At the DFT-r2SCAN level, CaPtAl4 (Cmcm, No. 63) shows a resistivity times mean free path along worst axis of 28.2 ×10⁻¹⁶ Ω m².

According to DFT-r2SCAN, TiMo3 (Immm, No. 71) has a resistivity times mean free path along worst axis of 11.5 ×10⁻¹⁶ Ω m².